Si(111), with one OH on each top Si atom, reaction O-H* + SiMe3(NMe2) → O-SiMe3* + HNMe2 (first ligand exchange), 1.15 nm² supercell by ωB97M-V//r2SCAN+rVV10 with a CCSD(T) cluster correction (remark: not checked against measurements) => energy of adsorption before reaction, with negative values for bound states -0.72 eV, ΔE$_{rxn}$ from the separated reactants to the separated products -0.90 eV, reaction energy ΔE, separated reactants → adsorbed products (before desorption) -1.31 eV, desorption energy E$_{des}$ (gaseous product) 0.42 eV